With r2SCAN meta-GGA, we obtain for an extra Co atom in PSG with P:Si = 1:8 (charge state q = 0, lowest-energy site per supercell, averaged over supercells) (remark: the glass is a bond-switching model) a Bader charge of Co of 1.28 e and a net magnetic moment (spin) of 3 μB.
Calculations on an extra Co atom in amorphous GeS2 (charge +2, mean over cells' lowest sites) with r2SCAN meta-GGA (remark: a learned potential made the glass; the guest binds to a flaw of the glass in some cells) yield a Bader charge of Co of 0.94 e and a net magnetic moment (spin) of 3 μB.
With r2SCAN meta-GGA, we obtain for cleavage through a sheet of Co on Ru sites in the (0001) plane of Ru (ruthenium metal) in P63/mmc, no. 194 (3.95 Co atoms/nm² (1 per 4 primitive surface cells), charge-neutral supercell, cleaved between atomic layers 2.13 Å apart, Co on the relaxed cleavage surface) a Bader charge on Co of 0.20 e, a nearest Co–Ru separation of 2.544 Å, a z(Co) − z(topmost host atom) of -0.02 Å and a local magnetic moment on Co of 1.90 μB.
Calculations on a surface Co atom (bonded to 9 Co, and to Cl of the adsorbate; level with the adsorbate-free surface's top heavy atom; one of 6 alike) beside reacted GaCl3 (split into ClGa (on Co) and 2 × Cl (on Co)) on bare Co(0001) (coverage 1.19 per nm²) with r²SCAN on r²SCAN+rVV10 geometries (remark: other products may be lower) yield a ground-state Bader charge of Co of 0.16 e, a Bader charge on core-ionised Co, counting the hole's positive charge of 0.03 e, a local spin magnetic moment on Co in the ground state of 1.88 μB and an on-site spin magnetic moment μs of Co (XPS final state, with core hole) of 0.53 μB.
Calculations on a single interstitial Co atom in a-SrTiO3 (charge state q = +3, lowest-energy site per supercell, averaged over supercells) with r2SCAN meta-GGA (remark: a learned potential made the glass) yield a Bader charge of Co of 1.48 e and a net magnetic moment (spin) of 3 μB.
Calculations on a Co atom (in C11H10Co2O5; bonded to 5 C and Co, and to W of the surface) of the adsorbed product of the step CCTBA → CO* + C11H10Co2O5* (CCTBA dissociates at its Co-C bond) on bare W(110) (coverage 0.88 per nm²) with r²SCAN on r²SCAN+rVV10 geometries (remark: the product may have lower forms) yield a ground-state Bader charge of Co of 0.42 e, a Bader charge on core-ionised Co, counting the hole's positive charge of 0.30 e and a Bader electron gain ΔN of the adsorbate in response to core ionization (overestimates the transferred charge) of 0.99.
With r2SCAN meta-GGA, we obtain for a single interstitial Co atom in a-Sc2O3 (charge state q = 0, lowest-energy site per supercell, averaged over supercells) (remark: a learned potential made the glass) a Bader charge of Co of 0.30 e and a net magnetic moment (spin) of 1 μB.